Within PBEsol, HfO2: monoclinic HfO2 with 1 Cu, 1 F and 1 H added, and 1 O removed, in charge state +1, structure 1bc4ba is found to have an energy from the start of -1.66 eV.
Si: silicon with 5 H added, structure 99509b was studied in r2SCAN, where its energy from the start equals -1.43 eV.
Within PBEsol, MgO: MgO with 1 C, 1 O and 3 H added, and 1 Mg removed, in charge state +1, structure ccb81b is found to have an energy from the start of -0.02 eV.
Within r2SCAN, Al2O3: α-Al2O3 with 1 C, 2 O and 2 H added, and 1 Al removed, in charge state −1, structure 1027c6 is found to have an energy from the start of -2.93 eV.
GaN: GaN with 1 C and 1 O added, and 1 N removed, in charge state +2, structure c45c6a was studied in PBEsol, where its energy from the start equals -1.30 eV.
GaAs: GaAs with 1 B and 2 H added, and 1 Ga removed, in charge state −2, structure 549946 was studied in PBEsol, where its energy from the start equals 0.00 eV.
SiC: 4H-SiC with 1 B, 2 C and 1 N added, and 1 Si removed, in charge state +1, structure 8b9081 was studied in PBEsol, where its energy from the start equals -1.43 eV.
WS2: monolayer WS2 with 3 W removed, structure f7286e was studied in PBEsol, where its energy from the start equals -1.14 eV.
Ge: germanium with 1 B, 1 Sn and 2 H added, and 3 Ge removed, in charge state −1, structure a1c7ab was studied in PBEsol, where its energy from the start equals -1.17 eV.
Ru: the Ru(0001) surface with 1 F and 2 H added, structure a8d9c0 was studied in PBEsol, where its energy from the start equals -3.03 eV.
AlN: AlN with 1 Ge added, and 1 Al and 2 N removed, in charge state −1, structure 6c3cfd was studied in PBEsol, where its energy from the start equals -1.67 eV.
Within r2SCAN, ZrO2: monoclinic ZrO2 with 1 Nb added, and 2 O and 1 Zr removed, in charge state +2, structure 09d497 is found to have an energy from the start of -0.64 eV.
Cu: the Cu(100) surface with 1 O and 1 H added, structure deb521 was studied in r2SCAN, where its energy from the start equals -0.29 eV.
SiO2: α-quartz with 1 N, 2 Na and 2 H added, and 1 O removed, in charge state +1, structure efddf3 was studied in PBEsol, where its energy from the start equals -2.50 eV.